DFT results

Formula, System, Method, Remark, Zinc-67 quadrupolar coupling C_Q [MHz]
amorphous InGaZnO4 of low density (5.24 g/cm³), "Zn atom (bonded to 4 O at 1.91 to 2.08 Å), defect-free, quenched sample 1", r2SCAN with semicore states, such values missed their lab check; a learned potential made the glass, 25.4